[HSE06-D3//r2SCAN+rVV10] HfCp2Me2 adsorbed on amorphous SiO2 with 2.1 OSiMe3 and 2.1 OH per nm², coverage 0.69 per nm², intact (remark: not checked against measurements; one small patch, and a learned potential made the glass; the surface is metastable, as it has a lower form): E_slab+ads − E_slab − E_ads,free = -0.90 eV